First-principles data

Ba2SiSe4 (P21/m) by PBEsol, at the ground state's structure → predicted Ce³⁺ 5d level position below the host CBM 0.97 eV
stillwellite-type SrBPO5 by r2SCAN+U, at the ground state's structure → predicted Ce³⁺ 5d level position below the host CBM 1.89 eV
monoclinic Sr2MgB2O6 (C2/m) by PBEsol, at the ground state's structure → predicted Ce³⁺ 5d level position below the host CBM 1.31 eV
Lu2Si2O7 (P43212) by r2SCAN+U, at the ground state's structure → predicted Ce³⁺ 5d level position below the host CBM 0.81 eV
monoclinic GdNa3I6 (C2) by PBEsol, at the ground state's structure → predicted Ce³⁺ 5d level position below the host CBM 1.00 eV
CaAlO(BO3) (Ccc2) by r2SCAN+U, at the ground state's structure → predicted Ce³⁺ 5d level position below the host CBM 0.73 eV
monoclinic GdKRb2I6 (C2) by r2SCAN+U, at the ground state's structure → predicted Ce³⁺ 5d level position below the host CBM 0.73 eV
SrAl2O4 (P21) by r2SCAN+U, at the ground state's structure → predicted Ce³⁺ 5d level position below the host CBM 0.72 eV
double perovskite YBa2SbO6 (Fm-3m) by PBEsol, at the ground state's structure → predicted Ce³⁺ 5d level position below the host CBM -0.59 eV
monoclinic Mo3La2O12 (C2/c) by PBEsol, at the ground state's structure → predicted Ce³⁺ 5d level position below the host CBM 0.16 eV
La2Be2GeO7 (P-421m) by r2SCAN+U, at the ground state's structure → predicted Ce³⁺ 5d level position below the host CBM 0.32 eV
YSeBr (Pmmn) by PBEsol, at the ground state's structure → predicted Ce³⁺ 5d level position below the host CBM 0.40 eV
hexagonal Na3La9O27B8 (P-62m) by r2SCAN+U, at the ground state's structure → predicted Ce³⁺ 5d level position below the host CBM 0.34 eV
CsGdSiS4 (P212121) by r2SCAN+U, at the ground state's structure → predicted Ce³⁺ 5d level position below the host CBM 0.30 eV
Y3GaO6 (Cmc21) by r2SCAN+U, at the ground state's structure → predicted Ce³⁺ 5d level position below the host CBM 0.09 eV